Calculated properties

Crystal & Symmetry & System & Method & Remark & Result \\
\hline
ZrO2 & P42/nmc & Mo on Zr's site & DD-RSH-CAM & - & Mo–O nearest-neighbour bond length for charge -1 2.08 angstrom; off-centre displacement of the Mo atom at charge -1 0.00 angstrom; Mo–O nearest-neighbour bond length for charge -2 2.05 angstrom; off-centre displacement of the Mo atom at charge -2 0.32 angstrom \\
LiNbO3-type lithium tantalate & - & Mo$_{Ta}$ defect & HSE06 & this charge state isn't settled & Mo–O nearest-neighbour bond length for charge +1 1.79 angstrom; off-centre displacement of the Mo atom at charge +1 0.03 angstrom; Mo–O nearest-neighbour bond length for charge 0 1.79 angstrom; off-centre displacement of the Mo atom at charge 0 0.04 angstrom; Mo–O nearest-neighbour bond length for charge -1 1.94 angstrom; off-centre displacement of the Mo atom at charge -1 0.05 angstrom \\
Cu2O & Pn-3m & interstitial Mo & DD-RSH-CAM & the guest may have taken a host atom's site; this charge state isn't settled & Mo–O nearest-neighbour bond length for charge +2 1.97 angstrom; Mo–O nearest-neighbour bond length for charge +1 1.94 angstrom \\
rhombohedral yttrium oxyfluoride & - & Mo$_{Y}$ defect & HSE06 & - & Mo–O nearest-neighbour bond length for charge +3 1.77 angstrom; off-centre displacement of the Mo atom at charge +3 0.27 angstrom; Mo–O nearest-neighbour bond length for charge +2 1.81 angstrom; off-centre displacement of the Mo atom at charge +2 0.24 angstrom; Mo–O nearest-neighbour bond length for charge +1 1.94 angstrom; off-centre displacement of the Mo atom at charge +1 0.20 angstrom \\